Simulation summary

* Al(dmap)Cl adsorbed on Al/Cu-terminated θ-CuAl2(101), dmap: 1-dimethylamino-2-propoxide: rev-vdW-DF2 shortest bond from adsorbate Al to surface Cu 2.33 Å, shortest bond from adsorbate Al to surface Al 2.87 Å, shortest bond from adsorbate O to surface Al 1.89 Å, longest C-C bond length within the adsorbate 1.54 Å, Al-O bond length within the adsorbate 1.88 Å, C-O bond length within the adsorbate 1.45 Å